CaSrF₂ in R-3m | DFT-PBEsol (remark: doubtful: the average over energy may be far from the value at the Fermi level itself, and can even change the other way) | density of states within about 0.4 eV of the Fermi energy: 0.333 states/eV per atom
LaTiO3 in P-1, neutral La interstitial, 30-atom cell, from the pure elements | hybrid DFT (HSE06) (remark: doubtful: it includes the strain energy of another functional's geometry) | formation enthalpy: 1.59 eV
Mn5Fe2Ni3 in P4/mmm | SevenNet-l3i5 (machine-learned potential) | elastic tensor component C44: 110.3 GPa | νH: 0.336
Al₆Ni₅Pt in Pmmm | r²SCAN+rVV10 | density of states within about 0.4 eV of the Fermi energy: 0.412 states/eV per atom